Formula; Symmetry; Case; Theory; Result
Ta2AlC; P63/mmc; Au migration by the vacancy mechanism, on Al's site, paired with a vacancy of Al; r²SCAN; "Au magnetic moment at the saddle point 0 μB; transition-state relaxation volume 4.5 Å3; minimum Au-Ta distance at the transition state 2.84 Å; minimum Au-Al distance at the transition state 2.92 Å"
NbAl₃; I4/mmm; vacancy-mediated gold diffusion, Al-site substitutional–vacancy pair, vacancy also on the Al site; r²SCAN; "Au magnetic moment at the saddle point 0 μB; transition-state relaxation volume 5.2 Å3; minimum Au-Al distance at the transition state 2.42 Å; minimum Au-Nb distance at the transition state 2.73 Å"